r²SCAN predicts that orthorhombic Nb2Sr4O9 [Immm] has a nearest neighbours (Nb–O) of 1.88 Å and a nearest neighbours (Sr–O) of 2.37 Å.